First-principles data

| Compound | Symmetry | Case | Method | Result | experimental value |
|---|---|---|---|---|---|
| W4Se5Te3 | P3m1, No. 156 | iodine at the tellurium position (I_{Te}) (site 2 of 3), 1 in 9 | PBE+D3(BJ) | energy of substitution 0.96 eV | - |
| CuInSe2 | R3m | - | PET-MAD-S 1.6 (machine-learned potential) | E_form -0.51 eV atom⁻¹ | CuInSe2 (I-42d): formation enthalpy = -200 kJ/mol |